DFT results

[r2SCAN+rVV10//rev-vdW-DF2] Al(N(CH3)2)2(CH3) adsorbed on Al-terminated γ-TiAl(110) (remark: the same calculation in rev-vdW-DF2 missed its lab check; the slab's lower magnetic state isn't used): E_ads (negative if bound) = -2.87 eV, energy of formation from Al(s), CH4(g), NH3(g) and H2(g) = 1.60 eV
[ωB97M-V without VV10//ωB97X-D3(BJ)] gaseous WI5, name: tungsten pentaiodide (remark: not checked against measurements): electronic contribution to the mean static polarizability = 34.0 Å3
[r2SCAN] InGaZnO4 (amorphous, quench rate = 3 K/ps), Zn atom (neighbours O at 1.86, 1.92, 2.06 and 2.08 Å; nearest metal Ga at 2.83 Å; 4.13 Å from the defect) at interstitial H (charge 0; as H on metal; nearest metals In at 2.0 Å, Ga at 2.1 Å, Ga at 2.7 Å, Ga at 2.7 Å and In at 2.8 Å) (remark: a learned potential made the glass; the structure isn't a minimum in HSE06; this form is never the stable one in HSE06): s contribution to the local spin moment in the PAW sphere = 0.000 electrons, p-orbital spin population in the atom's PAW sphere = 0.003 electrons, atomic d spin population ρ_d within the PAW radius = 0.005 electrons
[HSE06-D3//r2SCAN+rVV10] SiH4 adsorbate on a substrate-free MoS2 monolayer, molecular adsorption, coverage 0.72 nm⁻² (remark: not checked against measurements): adsorption energy E_ads (negative = exothermic) = -0.31 eV